DFT results

[PET-OMat-S (machine-learned potential)] BaSc₂As₂ in I4/mmm: GH = 20.03 GPa, Young's modulus E in the Hill approximation = 51.28 GPa, elastic stiffness c11 = 73.77 GPa, elastic stiffness c12 = 23.56 GPa, elastic stiffness c13 = 23.08 GPa, elastic stiffness c33 = 63.55 GPa